crystal & space group & system & method & remark & result \\
\hline
monoclinic HfO2 & P21/c & interstitial H, in the lowest form on its migration path & GGA-PBEsol & a rival form or path lies close; not checked against measurements & lowest principal elastic dipole moment at charge +1 and E_F = E_v (positive sign: defect expands the lattice) -2.5 eV; intermediate principal value of the force dipole tensor (elastic dipole, positive for dilation of the crystal) in the +1 charge state, E_F at the valence band top -0.1 eV; most positive principal value of the elastic dipole tensor for charge state +1, Fermi level pinned at the VBM (positive for an expansive defect) 4.5 eV \\
3C-silicon carbide & - & v_C-B_C pair, energetically preferred configuration in each charge state & r²SCAN & not checked against measurements & lowest principal value of the force dipole tensor at defect charge q = 0 (positive when it dilates the crystal) -0.7 eV; second-largest principal component of the elastic dipole tensor for charge state 0 (positive if the defect expands the lattice) 1.7 eV; elastic dipole tensor, max. principal value (q = 0, > 0 for expansion) 14.0 eV \\
silicon (Si) & - & Fᵢ-Ga_Si pair, energetically preferred configuration in each charge state & DD-r2SCAN & - & lowest principal value of the force dipole tensor at defect charge q = 0 (positive when it dilates the crystal) 6.1 eV; second-largest principal component of the elastic dipole tensor for charge state 0 (positive if the defect expands the lattice) 6.5 eV; elastic dipole tensor, max. principal value (q = 0, > 0 for expansion) 17.7 eV \\